First-principles data

HfSiC2 in P-4m2, no. 115, -3% uniaxial deformation along [100], cell otherwise fixed by DFT-PBE → strain energy Es 13.14 meV per atom, tension-positive uniaxial stress -10.20 GPa
TiSi2C3 in P3m1, no. 156, biaxial ε∥ = -0.75%, (0001) plane by DFT-PBEsol → strain energy Es 2.081 meV per atom, half-trace of the in-plane stress tensor (compression negative) -3.586 GPa
wurtzite aluminum nitride, +1% strain applied along the [11-20] axis by MEAM (force field) → strain energy Es 0.557 meV per atom, tension-positive uniaxial stress 1.503 GPa
B3 zinc(II) oxide, biaxial ε∥ = +3%, (111) plane by RPBE → strain energy Es 15.07 meV per atom, half-trace of the in-plane stress tensor (compression negative) 6.259 GPa
ZnSiN2 in R3m, -4.5% biaxial strain in the (0001) plane, other dimensions held by DFT-PBEsol → strain energy Es 68.99 meV per atom, half-trace of the in-plane stress tensor (compression negative) -24.89 GPa
InAl2N3 in I-4m2, -4.5% biaxial strain in the (001) plane, other dimensions held by PET-OMat-S (machine-learned potential) → strain energy Es 62.12 meV per atom, half-trace of the in-plane stress tensor (compression negative) -19.86 GPa
ScInN2 in R3m, +1.6% biaxial strain in the (0001) plane by MACE-MPA-0+D3(BJ) (machine-learned potential) → strain energy Es 5.610 meV per atom, half-trace of the in-plane stress tensor (compression negative) 3.674 GPa
beta-LiAl in Fd-3m, -3% uniaxial strain along [111] by DFT-r2SCAN → strain energy Es 6.187 meV per atom, tension-positive uniaxial stress -4.481 GPa
zinc blende ZnS in F-43m, no. 216, biaxial ε∥ = +2%, (001) plane by PBEsol+D3 → strain energy Es 4.061 meV per atom, half-trace of the in-plane stress tensor (compression negative) 1.735 GPa
Ti2Pt2GeSi in P-4m2, +4.5% shear strain between [001] and [110] by PET-OMAD-S (machine-learned potential) → strain energy Es 9.179 meV per atom, shear stress 3.903 GPa
zinc blende aluminium phosphide in F-43m, no. 216, biaxial ε∥ = +2%, (001) plane by DFT-PBEsol → strain energy Es 6.066 meV per atom, half-trace of the in-plane stress tensor (compression negative) 2.359 GPa
Li3Sb in Fm-3m, +1% uniaxial strain along [111], other dimensions held by PET-MAD-S 1.6 (machine-learned potential) → strain energy Es 0.527 meV per atom, tension-positive uniaxial stress 0.927 GPa
delafossite copper gallium oxide, biaxial ε∥ = +2%, (0001) plane by DFT (LDA) → strain energy Es 5.705 meV per atom
rock salt tantalum monocarbide, +1.2% strain applied along the [001] axis by MACE-MPA-0 (machine-learned potential) → strain energy Es 3.141 meV per atom, tension-positive uniaxial stress 7.405 GPa
α-quartz silicon dioxide in P3_121, no. 152, +2.4% equibiaxial strain in (0001), other strain components zero by DFT-PBE → strain energy Es 3.822 meV per atom, half-trace of the in-plane stress tensor (compression negative) 1.852 GPa
fluorite-type lutetium dihydride in Fm-3m, no. 225, biaxial ε∥ = +1.5%, (001) plane by PET-MAD-S 1.6 (machine-learned potential) → strain energy Es 3.103 meV per atom, half-trace of the in-plane stress tensor (compression negative) 3.172 GPa